According to rev-vdW-DF2, the band of the Ga-O stretch of OH bonded to Ga (one mode per cell) at the reacting site before the step O-SiH2(NEt2)* + H2O → O-SiH2(OH)* + HNEt2 (earlier: SiH2(NEt2)2 binds at O-H and loses NEt2 as HNEt2) on amorphous InGaZnO4 with 6.9 OH per nm² (1.2 nm² cell) (remark: such values missed their lab check in r2SCAN+rVV10; one small patch, and a learned potential made the glass) has a harmonic wavenumber of 584 cm^-1.
At the HSE06 on r2SCAN geometries level, an In atom (neighbours O at 2.12, 2.17, 2.20, 2.23 and 2.48 Å; H at 1.83 Å; nearest metal In at 3.23 Å; 1.83 Å from the defect) at interstitial H (charge -1; as H on metal; nearest metals In at 1.8 Å, In at 2.0 Å, In at 3.0 Å, In at 3.4 Å and Ga at 3.5 Å) in amorphous In-Ga oxide (In:Ga = 2:1) (remark: such values missed their lab check, which had only other elements; a learned potential made the glass; usually not the lowest form at this charge; includes a lasting rearrangement of the glass) shows an indium-115 quadrupolar coupling C_Q of 226 MHz and an electric-field-gradient (EFG) asymmetry η of 0.82.
According to r²SCAN, interstitial O diffusion in TaSi2 [P6_222, #180] (O surrounded by 2 Si and 1 Ta at the rate-determining saddle point for three-dimensional diffusion) (remark: rough, from a coarse k-mesh) has a defect relaxation volume of 12.1 Å³.
According to HSE06, N on B's site in BN [F-43m] (net spin 0 μB at charge 0 and 1 μB at charge -1) (remark: a lower electronic state was found; from an extrapolated curve; such barriers missed their lab check, and real ones can be far lower) has a Marcus-theory energy barrier to electron capture, initial charge 0 of 0.17 eV.
According to r2SCAN ΔSCF on HSE06 geometries, an O atom (bonded to 4 Hf at 2.14 to 2.31 Å; 2.3 Å from the defect's centre; 5.2 Å into the monoclinic HfO2 from the interface) at an O vacancy (charge +1; spin moment 1 μB; 5.9 Å into the monoclinic HfO2 from the interface) in a stack of monoclinic HfO2(001) on amorphous SiO2 (remark: atoms' shifts narrowly missed their lab check; one small model of the interface; the mean of any spin-split line) has a ΔBE of O 1s (reference: mean line inside monoclinic HfO2, defect absent) of 0.71 eV.
At the r2SCAN+rVV10 level, Pt(MeCp)Me3 adsorbed on Si(111), with one CH3 on each top Si atom (adsorbed as the whole molecule, 0.87 per square nanometre) (remark: not checked against measurements) shows an E_ads (negative for stable adsorption) of -0.46 eV.
At the CCSD(T)//ωB97X-D3(BJ) level, the gas-phase dissociative ionization e⁻ + ZnEt2(AsH3) → ZnEt(AsH3) + C2H5⁺ + 2 e⁻ (remark: not checked against measurements) shows a thermodynamic threshold (T = 0 K) of 11.06 eV.
At the r2SCAN ΔSCF level, an O atom (neighbours Zn at 1.94 Å (which has 4 O), Zn at 1.95 Å (4 O), In at 2.15 Å (4 O), In at 2.46 Å (6 O); 2.62 Å from the defect) at an O vacancy holding one H (charge -1; as H on metal; the missing O was bonded to 1 In, 1 Ga and 1 Zn; nearest metals Zn at 1.9 Å, Ga at 1.9 Å, In at 2.2 Å, Ga at 3.2 Å and In at 3.7 Å) in In-Ga-Zn oxide (amorphous, 3:2:1 metal atomic ratio) (remark: not checked against measurements; a learned potential made the glass; metals trap two of the electrons, and in HSE06 such forms are almost never as stable as charge +1; without the cell's charged background, about 0.2 eV higher per unit of positive charge) shows a core-electron binding energy shift ΔCEBE of O 1s from the O mean in the defect-free film of -0.83 eV.
According to r2SCAN on r2SCAN+rVV10 geometries, a C atom (bonded to 3 H and Hf, and to 2 Ru of the surface) of intact adsorbed HfCp2Me2 on bare Ru(0001) surface (adsorbed at an areal density of 0.99/nm²) (remark: partly dissociated, with a bond stretched by over 18%) has an atoms-in-molecules (AIM) charge on C in the ground state of -0.38 e, a q_Bader(C) with the core hole (hole charge included) of -1.13 e and a gain in QTAIM electron population of the adsorbate due to the core hole (exaggerates the charge transfer) of 0.79.
According to PBEsol on r2SCAN+rVV10 geometries, a freestanding HfO2 membrane with (112) faces and 8 cation layers, derived from the tetragonal P42/nmc polymorph (indexing cell 3.6 Å × 3.6 Å × 5.2 Å, HCl uptake of 3 per 36 Å² per side) (remark: not checked against measurements; it may have no barrier to the lower form; sensitive to the arrangement of H; only metastable) has a magnitude of the vacuum-level step across the film of 0.16 eV.
According to ωB97M-V//ωB97X-D3(BJ), the protonolysis reaction InCl3(g) + CH3CH2OH(g) → In(CH3CH2O)Cl2(g) + HCl(g) has a H(products) − H(reactants) at 298 K of 76.4 kJ mol⁻¹, a molar Gibbs energy change on reaction at 100 °C and a pressure of 1 bar of 80.2 kJ mol⁻¹, a molar Gibbs energy change on reaction at 200 °C and a pressure of 1 bar of 81.8 kJ mol⁻¹, a molar Gibbs energy change on reaction at 300 °C and a pressure of 1 bar of 83.4 kJ mol⁻¹ and a molar Gibbs energy change on reaction at 400 °C and a pressure of 1 bar of 85.0 kJ mol⁻¹.
According to rev-vdW-DF2, the elementary step cyclo[C(CH3)(SiCl3)CHCHCHCH]* → cyclo[C(CH3)(SiCl2)CHCHCHCH]* + Cl* on ZrSi2(021) with Si termination (lattice setting c < a < b) (remark: not checked against measurements) has a ΔE_r (each adsorbed species calculated separately) of -1.18 eV.
According to transition-state theory on HSE06-D3(BJ)//r2SCAN+rVV10, the etch step H(g) → H (on the site's neighbour N), with the surface's Si-N parted (the first reaction of H• near the Si-N back bond of (*N)2SiF2; once the site has reacted with 1 HF) on amorphous Si3N4 surface bearing 4.3 fluorine atoms and 4.3 NH groups per square nanometer (near the site: one N that starts bonded to Si at 1.72, Si at 1.74 and Si at 1.77 Å, 1.16 nm² cell) (remark: this method missed its lab check on barriers; another bond may react more easily; its edge-sharing tetrahedra may be unusually reactive; one patch of a glass that a learned potential made; one site of one small amorphous model; semilocal DFT tends to lower or remove radicals' barriers; the surface is metastable, as it has a lower form) has a decadic logarithm of the barrier-crossing frequency per vacant site in s⁻¹ from the gas at 1 Torr and 25 °C of -6.3, a decadic logarithm of the barrier-crossing frequency per vacant site in s⁻¹ from the gas at 1 Torr and 250 °C of -1.5 and a decadic logarithm of the barrier-crossing frequency per vacant site in s⁻¹ from the gas at 1 Torr and 600 °C of 1.0.
According to r2SCAN+rVV10, Sc-doped tetragonal (P42/nmc) HfO2 with Sc on 6.25% of cation sites and compensating vacancies on 1.56% of O sites (lattice-matched to the polar phase's (111) plane under -1% biaxial strain, own minimum-energy orientation, cation disorder from a single Hf30Sc2O63 SQS) (remark: this method missed its lab check; the tetragonal cell is distorted, and is tetragonal only on average) has an energy referenced to the polar Pca21 film of 41.4 meV per formula unit.
At the r²SCAN level, ZrAl3 [I4/mmm, #139] (D0₂₃, [100] uniaxial tensile stress, other stress components relaxed to zero) (remark: past the first instability in r2SCAN) shows a true stress at 12.5% elongation of 19.0 GPa, a true stress at 15% elongation of 20.6 GPa, a true stress at 17.5% elongation of 21.6 GPa, a true stress at 20% elongation of 22.2 GPa and a true stress at 21.2% elongation of 22.2 GPa.
At the HSE06 level, Ca on La's site in rhombohedral LaAlO3 [R-3c] (in its lowest form at each charge) (remark: rough, as the host's stress is far from linear; not checked against measurements) shows a pressure derivative of the (0/-1) level position above the valence-band maximum of -1 meV/GPa and a pressure coefficient of E_C − ε(0/-1) of -8 meV/GPa.